Simulation summary

When a Si atom (bonded to 3 O at 1.60 to 1.62 Å and 1 N at 1.72 Å; 0.9 Å into the amorphous SiO2 from the interface) in a stack of nitrided SiO2 on Si0.75Ge0.25(110) strained to Si is calculated with PBEsol ΔSCF on HSE06 geometries (remark: atoms' shifts narrowly missed their lab check; one small model of the interface; the frozen core made Si's shifts 12% too large in test molecules; includes this model's interface dipole), the Si 2p binding energy shift relative to the average inside the Si₀.₇₅Ge₀.₂₅ layer is 2.65 eV, the initial-state contribution to the Si 2p core-level shift relative to the mean line inside the Si₀.₇₅Ge₀.₂₅ is 1.01 eV and the ΔBE(Si 2p) from final-state screening (vs. Si₀.₇₅Ge₀.₂₅ interior average) is 1.64 eV.
When an O atom (neighbours Ga at 1.84 Å (which has 4 O), Zn at 1.93 Å (3 O), Zn at 2.14 Å (4 O); 2.18 Å from the defect) at an O vacancy holding one H (charge 0; as H on metal; the missing O was bonded to 1 Ga and 2 Zn; nearest metals Ga at 1.8 Å, Zn at 1.9 Å, Zn at 2.1 Å, Zn at 3.0 Å and Ga at 3.4 Å) in non-crystalline Ga-Zn oxide of metal composition Ga:Zn = 1:2 is calculated with r²SCAN (remark: a learned potential made the glass; this form is never the stable one in HSE06), the s-orbital spin population in the atom's PAW sphere is 0.004 electrons and the l = 1 projected spin population in the atom's PAW augmentation sphere is 0.053 electrons.
We ran r2SCAN+rVV10 on the reaction CH3* + H* → CH4(g) (recombinative desorption) at the two atoms of the upper terrace's last dimer (Ge-CH3 and Ge-H) on otherwise bare Si(001)-2×1 surface with rebonded SB-type steps (4.73 nm² supercell) (remark: not checked against measurements; a structure isn't fully relaxed; other bonds change too; the steps were kept buckled, though a level form with spins is lower in some methods; the surface rearranged as it relaxed) and found that its energy of reaction to the separated products is 0.92 eV, its reaction energy ΔE before by-product desorption, products adsorbed is 0.77 eV and its energy of desorption of the gaseous product is 0.15 eV.
We ran r2SCAN+rVV10 on Y/Ti co-doped ZrO₂ (12.5/6.25 cat.%, antipolar o-phase, Pbca) with 3.12% of its O sites vacant for charge balance (fully relaxed, single Zr₂₆Y₄Ti₂O₆₂ SQS) and found that its average AIM (Bader) charge of Y is 2.25 e, its average AIM (Bader) charge of Zr is 2.68 e, its average AIM (Bader) charge of Ti is 2.30 e and its average AIM (Bader) charge of O is -1.34 e.
When a Cl atom (bonded to 3 Mo of the surface) of reacted SiMe3Cl (split into C3H9Si (on O) and Cl (on Mo)) on Mo(110), with half a layer of O in threefold hollows (2×1) (coverage 0.89 per nm²) is calculated with r2SCAN ΔSCF on r2SCAN+rVV10 geometries (remark: not checked against measurements; other products may be lower), the core-level Cl 2p3/2 binding-energy shift (relative to Cl bonded to Si in gaseous SiMe3Cl, after adding the adsorbate-free surface's work function) is -1.28 eV, the initial-state part of the Cl 2p3/2 shift (relative to Cl bonded to Si in gaseous SiMe3Cl, after adding the adsorbate-free surface's work function) is 1.87 eV and the final-state (screening) part of the Cl 2p3/2 shift (relative to Cl bonded to Si in gaseous SiMe3Cl, after adding the adsorbate-free surface's work function) is -3.15 eV.
We ran ωB97M-V/SMD//B3LYP-D4 with no outer waters on the aqueous conversion of C2H8O7P2 (singlet, closed by a hydrogen bond from an acidic OH to another of its oxygens, protonated at alcohol O and phosphoryl O ×4) to C2H8O7P2 (singlet, protonated at alcohol O and phosphoryl O ×4) (ligand, in any protonation state: 1-hydroxyethane-1,1-diphosphonate) (remark: not checked against measurements) and found that its standard Gibbs energy difference (products − reactants) at 25 °C is 6.8 kJ/mol.
We ran r2SCAN+rVV10 on the reaction SiH4(g) → SiH3* + H* (dissociative adsorption; SiH3 goes to the P atom and H to the In atom) at two top atoms that surface each other across a trough (bare In and bare P) on pristine InP(110) (cell area 1.47 nm²) (remark: this method missed its lab check on barriers) and found that its ΔE‡ relative to the adsorbed reactants is 0.40 eV, its saddle-point energy relative to the reactant asymptote is 0.04 eV, its activation energy of the backward reaction is 0.39 eV and its largest energy rise from any state to any later state along the reaction coordinate is 0.40 eV.
When the surface reaction C₂H₂* + O* ⟶ CHC* + OH* on the Ru(0001) slab is calculated with RPBE//rev-vdW-DF2 (remark: not checked against measurements), the reaction energy with each species adsorbed separately is 0.66 eV.